Calculated properties

Task: estimate the rev-vdW-DF2//r²SCAN+rVV10 result for the reaction B2H6(g) → BH3* + BH3* (dissociative adsorption; the two halves go to opposite ends of two neighbouring dimers) at whichever two nearby dimer atoms give the lowest path (bare Si and bare Si) on unpassivated, adsorbate-free Si(001) surface, 2×1 (2.36 nm² simulation cell) (remark: not checked against measurements).
Answer: pre-reaction adsorption energy, negative when bound -0.40 eV, reaction energy from separated reactants to product -1.05 eV and energy of reaction from isolated reactants to product, at the best site identified -1.21 eV

Task: estimate the ωB97M-V//ωB97X-D3(BJ) result for the gas-phase dissociative ionization e⁻ + SiF2(OMe) → SiF2 + OCH3⁺ (rearranged) + 2 e⁻ (remark: not checked against measurements).
Answer: thermodynamic threshold energy at 0 K 9.79 eV

Q: What does LAK with a full core hole on r²SCAN geometries give for an O atom (neighbours Zn at 1.89 Å (which has 4 O), In at 2.04 Å (5 O), In at 2.05 Å (5 O)) in amorphous In-Ga-Zn oxide (In:Ga:Zn = 4:2:3) (defect-free, quenched sample 3, 1 eV broadening, energy scale calibrated to ZnO's measured peak) (remark: not checked against measurements; a learned potential made the glass)?
A: The X-ray absorption cross-section σ at O K-edge peak 1 of 4 is 0.76 Mb, the O K-edge absorption cross section at the 2nd of 4 peaks is 0.84 Mb, the peak absorption cross section σ_peak at the oxygen K edge (3rd peak out of 4) is 0.69 Mb and the O K-edge absorption cross section at the 4th of 4 peaks is 0.36 Mb.

Task: estimate the transition-state theory on r²SCAN+rVV10 result for a single Cu adatom on Cu(111) with a 3:1 Cu:Ta mixed surface layer (remark: not checked against measurements; the added element's arrangement is assumed).
Answer: site-to-site jump frequency per path along the easiest direction at 25 °C 570000 s⁻¹, site-to-site jump frequency per path along the easiest direction at 100 °C 1.3e+07 s⁻¹, site-to-site jump frequency per path along the easiest direction at 250 °C 4.5e+08 s⁻¹ and site-to-site jump frequency per path along the easiest direction at 400 °C 3.2e+09 s⁻¹